r2SCAN+rVV10 run on C2/c NdNbO4(010) on C2/c YNbO4(010) finished: work per unit area to separate the interface into two free surfaces = 1.96 J/m², smallest cross-interface atomic separation = 2.38 Å, potential step due to the interface dipole = -0.256 eV
r2SCAN+rVV10 run on YAlO3(001) (Pnma)/ScTaO4(110) (P2/c), fit 2 finished: work per unit area to separate the interface into two free surfaces = 2.21 J/m², smallest cross-interface atomic separation = 1.88 Å, potential step due to the interface dipole = 0.784 eV
r2SCAN+rVV10 run on LiI(100) (Fm-3m)/Y2O3(110) (Ia-3) finished: work per unit area to separate the interface into two free surfaces = 0.829 J/m², smallest cross-interface atomic separation = 1.78 Å, potential step due to the interface dipole = 1.41 eV
r2SCAN+rVV10 run on Cr3C2(101) (Pnma)/GeO2(110) (P42/mnm) (remark: this method failed a lab check: work of separation) finished: work per unit area to separate the interface into two free surfaces = 2.18 J/m²
r2SCAN+rVV10 run on P63/mmc V2AlC(0001) on P63/mmc LiNbO2(0001) (remark: this method failed a lab check: work of separation) finished: work per unit area to separate the interface into two free surfaces = 0.965 J/m²
r2SCAN+rVV10 run on Ir(111) bonded to CaF2(110) (remark: this method failed a lab check: a work of adhesion's change between two substrates) finished: reversible work per unit area to separate the interface into two free surfaces = 0.550 J/m², adhesion energy Wad (capped at twice the metal's surface energy) = 0.549 J/m², contact angle = 144 degrees
r2SCAN+rVV10 run on NaF(100) (Fm-3m)/LaCuO2(01-12) (R-3m) finished: work per unit area to separate the interface into two free surfaces = 0.533 J/m², smallest cross-interface atomic separation = 2.35 Å, potential step due to the interface dipole = -0.855 eV
r2SCAN+rVV10 run on Cu(100) (Fm-3m)/Sr3V2O8(01-15) (R-3m) (remark: this method failed a lab check: work of separation) finished: work per unit area to separate the interface into two free surfaces = 0.964 J/m²